DFT results

(111) cleavage with H occupying interstitial sites on the fracture plane in Rh (space group Fm-3m, no. 225) (Γ_H = 4.0 nm⁻² (1 per 4 primitive 2D cells), cell charge q = 0, cleaved between atomic planes spaced by 2.19 Å) was studied in PBEsol on rescaled r2SCAN geometries (remark: not checked against measurements; may be of another magnetic state), where its relaxed W_sep (total for the two surfaces) equals 4.39 J/m^2. the aqueous cleavage of the Y-O bond of YCl2(H2O)-OY(OH)2(H2O) (a cluster model of Y2O3) by H2O2 (keeping its O-O bond) (3 further explicit waters, etchant at 1 mol/L, a path on which the metal first binds the new group) was studied in B3LYP-D4/C-PCM (remark: this method missed its lab check; the metal has fewer neighbors than in many solids, so may react far more easily than its film; the metal may hold too few waters; ωB97M-V's barriers on metals are below measured ones; forms with a further bridge, which can be much lower, were left out), where its Gibbs free energy increase at 25 °C between the two points that define the ωB97M-V barrier equals 35.8 kJ mol⁻¹. the gas-phase reaction As(OEt)3 → AsH(OEt)2 + MeCHO was studied in r2SCAN-D4//PBE0-D3(BJ) (remark: not checked against measurements), where its ΔH_rxn at 298 K equals 107.7 kJ mol⁻¹. Within r2SCAN+rVV10, a (100)-oriented anatase TiO2/SnO2 superlattice (alternating layers 1 and 1 cation planes thick, mechanically free) (remark: not checked against measurements) is found to have an energy relative to 0.5 anatase TiO2 + 0.5 rutile SnO2 of 235.3 meV per formula unit. The point defect Ti(Ge) in Ge was studied in r2SCAN with HSE06 band edges (remark: a further charge may be stable; this method missed its lab check), where its only thermodynamically stable charge state equals 0.00 e. Within LAK + Landauer transport, Ti at the (11-23)[1-100] symmetric tilt boundary in hexagonal close-packed Ru (replacing Ru, 1.21 solute atoms per nm²) (remark: the same calculation in r2SCAN missed its lab check on pure metals' clean boundaries; may not be converged) is found to have a segregation-induced change in GB specific resistance of 0.002 fΩ m², a specific resistance of 0.659 fΩ m², a ⟨R⟩, average electron reflection probability of 53.5 % and a Landauer G/A of 0.8126 ×10¹⁵ S/m². the aqueous Al(OH)2(H2O)-OAl(OH)2(H2O) + H2O2 reaction (Al–O cleaved, etchant O–O bond preserved, Al2O3 cluster model) (explicit solvation by 3 further H2O, 1 mol dm⁻³ etchant, mechanism in which the metal first coordinates the new ligand) was studied in LC-ωPBE-D3(BJ)/SMD//B3LYP-D4 (remark: this method missed its lab check; includes the metal's uptake of water; the metal may hold too few waters; forms with a further bridge, which can be much lower, were left out), where its Gibbs free energy of the product complex relative to the separated reactants at 25 °C equals 14.5 kJ mol⁻¹. Within RPBE on r2SCAN+rVV10 geometries, a shorted capacitor of polar (Pca21) ZrO2 (001) between Co-ended CoSi2(001) electrodes (8 cation planes thick, fluorite-type CoSi2 strained to fit the film, abrupt single-domain model, polarization counted from cubic fluorite) (remark: the same calculation in r2SCAN+rVV10 missed its lab check; includes any change in the interface's bonding) is found to have an electron barrier change ΔΦn upon polarization switching (away from the electrode minus toward it) of -1.04 eV. An O atom (bonded to 1 In, 1 Ga and 1 Zn; 2.82 Å from the defect) at interstitial H (charge +1; as a hydroxyl; nearest metals In at 2.5 Å, In at 2.7 Å, In at 2.7 Å, Ga at 2.7 Å and Ga at 2.8 Å) in non-crystalline InGaZnO4 was studied in LAK on r2SCAN geometries (remark: such values missed their lab check; a learned potential made the glass), where its ¹⁷O C_Q equals 4.10 MHz. The point defect Ge(i) in zinc-blende SiGe (an ordered alloy, charge 0, atom: Ge with 4 Si at 2.38 to 2.57 Å and 1 Ge at 2.61 Å, bonded to the defect's own Ge) was studied in r²SCAN (remark: metastable, as the same atoms form a lower defect; leaves out electrons in basins with no nucleus), where its Ge Bader charge q (ground state) equals -0.40 e and its change in Ge Bader charge relative to the perfect crystal equals -0.05 e. Si3H8 adsorbed on a silicon-terminated TaSi2(10-12) slab precovered with 9.2 chlorine atoms per nm² (supercell area of 1.53 nm²) was studied in r2SCAN+rVV10//rev-vdW-DF2 (remark: the same calculation in rev-vdW-DF2 missed its lab check on clean surfaces; the surface itself rearranges; it may split as it lands; an adsorbed state may be short-lived; may include a further rebuilding of the surface; the layer is metastable; it binds differently on the clean surface), where its change in adsorbate binding energy from the clean surface (positive = weakened, negative = strengthened) equals 0.84 eV. the gas-phase reaction [LiF]2 → 2 LiF was studied in a collision-limit estimate on ωB97M(2)//PBE0-D3(BJ) (remark: not checked against measurements), where its log10 of the upper limit to the high-pressure-limit rate constant (s⁻¹) at 200 °C equals -10.6, its log10 of the upper limit to the high-pressure-limit rate constant (s⁻¹) at 300 °C equals -5.9 and its log10 of the upper limit to the high-pressure-limit rate constant (s⁻¹) at 400 °C equals -2.6.